Task: estimate the r²SCAN result for tetragonal Al4Cu3La2Mg [P-4m2] (-1.2% (100) biaxial strain).
Answer: cell parameter along the c axis 10.58 Å, density 5.093 g/cm^3, average nearest-neighbor distance ⟨d_NN⟩ 2.653 Å, minimum distance from Al to its nearest neighbors 2.427 Å, longest Al–neighbour distance in the first coordination sphere 2.684 Å and strain perpendicular to the (100) plane 0.986 %